Q: What does PET-OMat-S (machine-learned potential) give for the (010) surface of NiCuAl [Cmcm] (11.7 Å film)?
A: The surface energy is 1.86 J/m².

Q: What does r2SCAN give for CoNi [P-6m2]?
A: The magnetic moment is 1.27 μB per atom.
Experimentally, Co0.5Ni0.5 (alloy, fcc, Fm-3m) has a saturation moment per atom of 1.173 μB (298 K).